First-principles data

| crystal | space group | system | theory | remark | result |
|---|---|---|---|---|---|
| YSc2In2N5 | Imm2 | +1.6% biaxial strain in the (001) plane | GGA-PBEsol | - | calculated bandgap energy 1.24 eV |
| HfTiC2 | P4/mmm | - | MACE-MPA-0 (machine-learned potential) | - | Hill-averaged shear modulus G$_{H}$ 191.0 GPa; Young's modulus (Voigt–Reuss–Hill average) 454.7 GPa; elastic stiffness constant C$_{11}$ 498.3 GPa; elastic stiffness constant C$_{12}$ 147.0 GPa; elastic stiffness constant C$_{13}$ 94.39 GPa; elastic stiffness constant C$_{33}$ 535.7 GPa |
| PbGe$_{2}$SiS$_{5}$ | Cm | - | GGA-PBE | - | hole effective mass m$_{h}$* harmonically averaged over directions 0.530 m_0 |
| Sb$_{2}$Se$_{2}$Te | R$\bar{3}$m | (0001) biaxial strain, ε = +2% | PBE+D3 | without LO-TO splitting | highest phonon wavenumber at q = 0 (without LO–TO splitting) 182 1/cm |
| Ti$_{3}$V$_{3}$Al$_{2}$C$_{4}$ | P3m1 | - | PET-OMAD-S (machine-learned potential) | - | elastic stiffness constant C$_{44}$ 139.2 GPa |
| LaTiAl2O6 | P4/mmm | - | GGA-PBEsol | doubtful: it includes the strain energy of another functional's geometry | formation energy from the elements -2.85 eV/atom |
| InNaO | P-42m | - | r²SCAN | - | formation energy from the elements -0.80 eV/atom |
| SnGeSi2O8 | P3 | at 8 GPa | rigid-ion Morse (force field) | - | V/N 16.6 Å³ per atom |